Calculated properties

Calculations on Al_Pb (next to 1 Se and 5 Te) in Pb4SeTe3 (P-1, triclinic) (1/16 substitution) with DFT-r2SCAN yield a unit-cell parameter a of 4.531 Å, a b-axis lattice constant of 7.874 Å, a cell length c of 7.854 Å, an avg. dopant–NN distance (6 neighbors) of 2.996 Å and a volume change per atom of -1.228 %.

Calculations on CoTaGe (Pnma, orthorhombic) with DFT-r2SCAN yield a unit-cell parameter a of 6.281 Å, a b-axis lattice constant of 3.719 Å, a cell length c of 7.082 Å, a mass density of 12.55 g/cm³, a mean NN distance of 2.436 Å and a mean separation ⟨d⟩ between cobalt and its 4 closest neighbors of 2.354 Å.

Calculations on AlKFr2Cl6 (Fm-3m, cubic) with DFT-r2SCAN yield a unit-cell parameter a of 10.70 Å, a mass density of 3.934 g/cm³, a mean NN distance of 2.697 Å and a shortest interatomic distance of 2.337 Å.

Calculations on Y_In (site 1 of 3) in Al3GaIn3N7 (Cm, monoclinic) (1/6 substitution) with DFT-r2SCAN yield a unit-cell parameter a of 14.54 Å, a b-axis lattice constant of 3.280 Å, a cell length c of 8.032 Å, an avg. dopant–NN distance (4 neighbors) of 2.213 Å and a volume change per atom of 1.123 %.

Calculations on Ag_Pd in SnNi2Pd (P4/mmm, tetragonal) (1/8 substitution) with DFT-r2SCAN yield a unit-cell parameter a of 3.867 Å, a cell length c of 3.698 Å, an avg. dopant–NN distance (12 neighbors) of 2.713 Å and a volume change per atom of 0.529 %.

Calculations on AlNi3 (Pmmn, orthorhombic) with DFT-r2SCAN yield a unit-cell parameter a of 4.044 Å, a b-axis lattice constant of 5.079 Å, a cell length c of 4.279 Å, a mass density of 7.673 g/cm³, a mean NN distance of 2.463 Å and a shortest interatomic distance of 2.458 Å. Measurements on AlNi3 (Pm-3m) find a density of 7.5 g/cm³.

With DFT-r2SCAN, we obtain for Hg substituting for Ga (site 1 of 3) in Sr2Au3CuGa4 (C222) (1 in 12) a unit-cell parameter a of 6.261 Å, a b-axis lattice constant of 6.342 Å, a cell length c of 10.58 Å, an avg. dopant–NN distance (4 neighbors) of 2.808 Å and a volume change per atom of 1.084 %.

With DFT-r2SCAN, we obtain for Ni substituting for Ag in AgGaTe2 (I-42d) (1 in 8) a unit-cell parameter a of 6.335 Å, a cell length c of 12.04 Å, an avg. dopant–NN distance (4 neighbors) of 2.581 Å and a volume change per atom of -1.675 %.

Calculations on WTiCN (P3, trigonal) with DFT-r2SCAN yield a unit-cell parameter a of 5.133 Å and a cell length c of 5.684 Å.

With DFT-r2SCAN, we obtain for Pd4P (I4_1/a, tetragonal) a unit-cell parameter a of 5.144 Å, a cell length c of 11.20 Å, a mass density of 10.23 g/cm³, a mean NN distance of 2.329 Å and a shortest interatomic distance of 2.329 Å. As measured, Pd4P (amorphous) has a density of 10.22 g/cm³.

Calculations on Sn3Sb2Se6 (P-31m, trigonal) with DFT-PBEsol yield a unit-cell parameter a of 6.976 Å, a cell length c of 7.286 Å, a mass density of 5.806 g/cm³, a mean NN distance of 2.907 Å and a shortest interatomic distance of 2.883 Å.

Calculations on Nb14B13S (C2) with DFT-r2SCAN yield a unit-cell parameter a of 11.82 Å, a b-axis lattice constant of 8.765 Å and a cell length c of 7.359 Å.

Calculations on GaCu4Ge (Imma, orthorhombic) with DFT-r2SCAN yield a unit-cell parameter a of 4.232 Å, a b-axis lattice constant of 15.53 Å and a cell length c of 4.698 Å.

With DFT-r2SCAN, we obtain for Si_As in SnPd2SrAs (Cmme, orthorhombic) (1/6 substitution) a unit-cell parameter a of 6.517 Å, a b-axis lattice constant of 6.585 Å, a cell length c of 10.14 Å, an avg. dopant–NN distance (4 neighbors) of 2.425 Å and a volume change per atom of -0.670 %.

With r²SCAN+D3(BJ), we obtain for Zn_Ga in AlGaTe2 (P-6m2, hexagonal) (1/8 substitution) a unit-cell parameter a of 4.093 Å, a cell length c of 16.73 Å, an avg. dopant–NN distance (4 neighbors) of 2.569 Å and a volume change per atom of -1.562 %.

Calculations on a 2D sheet of Mn3VTe8 with DFT-r2SCAN yield a unit-cell parameter a of 7.620 Å and a distance between the outermost atomic planes of 3.181 Å.

With DFT-r2SCAN, we obtain for PdTe (R3m, rhombohedral) a unit-cell parameter a of 11.19 Å, a cell length c of 3.770 Å, a mass density of 8.548 g/cm³, a mean NN distance of 2.689 Å and a shortest interatomic distance of 2.689 Å. As measured, PdTe (kotulskite, nickeline type, P63/mmc) has a density of 9.18 g/cm³.

Calculations on Pd12Hf3Ca (P4/mmm, tetragonal) with DFT-r2SCAN yield a unit-cell parameter a of 4.000 Å and a cell length c of 16.09 Å.

With DFT-HSE06, we obtain for KAuTe2 (P4/mbm) a unit-cell parameter a of 8.319 Å and a cell length c of 3.991 Å.

Calculations on Co_Ni in NiIr2 (I4/mmm, tetragonal) (1/9 substitution) with DFT-PBEsol yield a unit-cell parameter a of 2.678 Å, a cell length c of 10.80 Å, an avg. dopant–NN distance (12 neighbors) of 2.608 Å and a volume change per atom of 0.039 %.

Calculations on Au2InKI4 (I222, orthorhombic) with DFT-HSE06 yield a unit-cell parameter a of 8.530 Å, a b-axis lattice constant of 8.654 Å, a cell length c of 8.968 Å, a mass density of 5.295 g/cm³, a mean NN distance of 2.827 Å and a mean separation ⟨d⟩ between indium and its 14 closest neighbors of 4.121 Å.

With DFT-r2SCAN, we obtain for CaPd2O4 (I41/a) a unit-cell parameter a of 5.762 Å and a cell length c of 10.23 Å.

With DFT-r2SCAN, we obtain for Al substituting for Zn (site 2 of 3) in CaMg2Zn9 (C2/m) (1 in 27) a unit-cell parameter a of 9.079 Å, a b-axis lattice constant of 5.228 Å, a cell length c of 8.879 Å, an avg. dopant–NN distance (6 neighbors) of 2.633 Å and a volume change per atom of 0.400 %.

Calculations on Ba substituting for Cs (site 2 of 2) in CsFeF4 (P4/nmm) (1 in 4) with DFT-r2SCAN (remark: not the ground state) yield a unit-cell parameter a of 7.817 Å, a cell length c of 6.196 Å, an avg. dopant–NN distance (12 neighbors) of 2.963 Å and a volume change per atom of -4.281 %.